Simulation summary

crystal  case  functional  remark  result
amorphous Ga-Zn mixed oxide with a molar Ga-to-Zn ratio of 5:1  Ga atom (bonded to 4 O; 3.00 Å from the defect) at an O vacancy (charge +2; the missing O was bonded to 3 Ga; nearest metals Ga at 1.9 Å, Ga at 2.2 Å, Ga at 2.3 Å, Ga at 3.0 Å and Ga at 3.5 Å)  HSE06 on r²SCAN geometries  such values missed their lab check; a learned potential made the glass  quadrupole coupling C_Q of ⁷¹Ga -18.3 MHz
amorphous mixed oxide of indium, gallium and zinc in the atomic proportions 1:4:1  Ga atom (bonded to 4 O at 1.81 to 1.86 Å), pristine, quenched model 4  HSE06 on r²SCAN geometries  such values missed their lab check; a learned potential made the glass  quadrupole coupling C_Q of ⁷¹Ga -15.6 MHz
amorphous In-Ga mixed oxide with a molar In-to-Ga ratio of 1:2  Ga atom (bonded to 5 O at 1.84 to 2.07 Å), pristine, quenched model 4  HSE06 on r²SCAN geometries  such values missed their lab check; a learned potential made the glass  quadrupole coupling C_Q of ⁷¹Ga -20.2 MHz
amorphous In-Ga mixed oxide with a molar In-to-Ga ratio of 1:5  Ga atom (bonded to 4 O; to 5 O without the defect; 2.59 Å from the defect) at an O vacancy (charge 0; the missing O was bonded to 3 Ga; nearest metals Ga at 1.9 Å, Ga at 2.2 Å, Ga at 2.4 Å, Ga at 2.6 Å and Ga at 3.9 Å)  LAK on r²SCAN geometries  such values missed their lab check; a learned potential made the glass; the sign means little, as η is near 1  quadrupole coupling C_Q of ⁷¹Ga 23.2 MHz
amorphous Ga-Zn mixed oxide with a molar Ga-to-Zn ratio of 2:1  Ga atom (bonded to 5 O; 3.73 Å from the defect) at interstitial H (charge -1; as H on metal; nearest metals Ga at 1.6 Å, Ga at 2.5 Å, Zn at 2.6 Å, Ga at 2.9 Å and Ga at 3.1 Å)  r²SCAN  such values missed their lab check; a learned potential made the glass; usually not the lowest form at this charge  quadrupole coupling C_Q of ⁷¹Ga -15.8 MHz; field-gradient asymmetry η 0.56